{"formula": "zinc-blende GaP", "case": "Hf incorporated on the Ga sublattice (Hf_Ga), charge -1, spin 1, about C3v symmetry, nucleus: P with 4 Ga at 2.35 to 2.36 Å, 5.98 Å from the atom with the most spin, mean of 6 alike", "xc": "hybrid DFT (HSE06)", "remark": "the isotropic part lacks core polarization", "isotropic component of the phosphorus-31 hyperfine tensor [MHz]": 13.0, "dipolar ³¹P hyperfine coupling T (A∥ = A_iso + 2T) [MHz]": 0.79}
{"formula": "reaction Ir(MeCp)(cod)* + O* → Ir(MeCp)* + cyclo[CH(O)CH2CH2CHCHCH2CH2CH]* on Ir(211)", "case": "cod: 1,5-cyclooctadiene", "xc": "harmonic transition-state theory on rev-vdW-DF2", "remark": "this method missed its lab check on barriers; an adsorbate's ring lies on the surface, and has nearly left its metal; a much lower path may exist", "log10 of the forward rate coefficient in s⁻¹ per surface site at 200 °C, for unit coverages of the reactants": -18.1, "log10 of the forward rate coefficient in s⁻¹ per surface site at 300 °C, for unit coverages of the reactants": -12.4, "log10 of the forward rate coefficient in s⁻¹ per surface site at 400 °C, for unit coverages of the reactants": -8.3}
{"formula": "monoclinic Ga2O3", "case": "Ca–Be defect pair (Ca_Ga–Be_Ga), charge -1, spin 1/2, on the Ga site with 4 O at a mean 1.84 Å and the Ga site with 6 O at a mean 2.00 Å, about C1 symmetry, nucleus: O with 3 Ga at 1.84 to 1.95 Å, 2.76 Å from the atom with the most spin", "xc": "r2SCAN on HSE06 geometries", "¹⁷O nuclear quadrupole coupling e²Qq/h [MHz]": 6.70, "net spin within the atom's Voronoi cell [electrons]": 0.019}
{"formula": "amorphous Ga-Zn-O with Ga:Zn = 5:1", "case": "Ga atom (bonded to 4 O; to 5 O without the defect; 2.44 Å from the defect) at an O vacancy holding two H (charge 0; as two H on metals; the missing O was bonded to 3 Ga; nearest metals Ga at 1.9 Å, Ga at 2.1 Å, Ga at 2.6 Å, Ga at 3.0 Å and Ga at 3.4 Å)", "xc": "LAK on r2SCAN geometries", "remark": "such values missed their lab check; a learned potential made the glass", "C_Q(⁷¹Ga) [MHz]": -20.8}
{"formula": "reconstructed clean β-Si3N4(0001) surface after adsorption of 9.3 HF molecules per nm²", "case": "surface unit cell of 1.50 nm²", "xc": "r2SCAN+rVV10", "remark": "a rebuilt layer, which a real surface needn't reach; from a provisional projection", "avg. ICOHP(N–Si) before modification (intact back bonds, lifted surface N bound to 3 added H) [eV]": -8.60, "ICOHP on the modified surface averaged over the intact backbonds to Si neighbors of a raised surface N bearing 3 added H [eV]": -4.17}
{"formula": "interstitial C at the coincidence interface of B20 CoSi(001) with TiN(001)", "case": "one solute atom per 0.77 nm², matched at 4:9 surface cells, rotated by 0°, TiN strained by -2.4% and -2.4%", "xc": "RPBE", "remark": "not checked against measurements; an idealized interface, with no sites tried inside the TiN; the interface was relaxed in a higher electronic state", "E_seg at the most stable site, relative to a bulk CoSi interstitial site (negative = bound) [eV]": -2.75}
{"formula": "HfO2 on In-terminated InAs(001)", "case": "added Si atom (bonded to 2 O at 1.67 to 1.68 Å and 1 As at 2.42 Å; 0.1 Å into the InAs from the interface) at an In dangling bond (backed by two As and one O) with Si in place of the In (charge +1; spin moment 1 μB; 0.1 Å into the InAs from the interface) in a stack", "xc": "hybrid DFT (HSE06)", "remark": "one small model of the interface", "ground-state IAO charge of Si [e]": 0.97}
{"formula": "amorphous In-Zn-O with In:Zn = 1:1", "case": "O atom (bonded to 1 In and 3 Zn; 2.99 Å from the defect) at interstitial H (charge -1; as a hydroxyl; nearest metals Zn at 2.6 Å, Zn at 2.6 Å, In at 2.7 Å, In at 2.7 Å and Zn at 3.0 Å)", "xc": "HSE06 on r2SCAN geometries", "remark": "such values missed their lab check; a learned potential made the glass; it may ionize in a larger cell; metals trap two of the electrons, and in HSE06 such forms are almost never as stable as charge +1; includes a lasting rearrangement of the glass", "¹⁷O quadrupolar coupling constant C_Q [MHz]": 2.41}